Computed values

According to r2SCAN on HSE06 geometries, the Zr-S pair (Zr(Al)–S(N)) in aluminum nitride (AlN) (charge -1, spin 1/2, about C1 symmetry, nucleus: Al with 3 N at 1.85 to 1.87 Å and 1 S at 2.18 Å, 3.77 Å from the atom with the most spin) (remark: the ground state is unsure; the isotropic part lacks core polarization) has an isotropic ²⁷Al hyperfine coupling a of 21.1 MHz and an axial ²⁷Al hyperfine coupling b (A∥ = a + 2b) of 2.01 MHz.